DFT results

crystal  functional  remark  result
P4/nmm ZrSiS (001)/R-3m Ge4As2Te7 (0001) junction  r²SCAN+rVV10  this method failed a lab check: work of separation  interfacial work of separation 0.351 J m-2
Im-3m Li(100) on P63/mcm Ta5N6(10-10)  r²SCAN+rVV10  -  interfacial work of separation 2.65 J m-2; shortest film–substrate distance 1.90 Å; interfacial contact potential -1.02 eV
P63/mmc Mg(10-10) on Cmcm YGe3(001)  r²SCAN+rVV10  -  interfacial work of separation 1.51 J m-2; shortest film–substrate distance 2.57 Å; interfacial contact potential -0.386 eV
R-3m CuGaO2 (01-12)/F-43m CdS (100) junction  r²SCAN+rVV10  -  interfacial work of separation 0.646 J m-2; shortest film–substrate distance 2.26 Å; interface dipole 0.221 eV
Fm-3m Cu (100)/P63/mmc Hf (10-10) junction  r²SCAN+rVV10  -  interfacial work of separation 3.68 J m-2; shortest film–substrate distance 2.54 Å; interfacial contact potential 0.671 eV
R-3c Ga2O3 (01-12)/P63mc ZnO (10-10) junction  r²SCAN+rVV10  -  interfacial work of separation 1.35 J m-2; shortest film–substrate distance 1.94 Å; interface dipole -0.113 eV
P-421c Pd4Se(001) on Fm-3m LaS(100)  r²SCAN+rVV10  -  interfacial work of separation 2.71 J m-2; shortest film–substrate distance 2.32 Å; interfacial contact potential 2.75 eV
I4/mmm WSi2 (101)/Fd-3m La2Zr2O7 (110) junction  r²SCAN+rVV10  this method failed a lab check: work of separation  interfacial work of separation 0.929 J m-2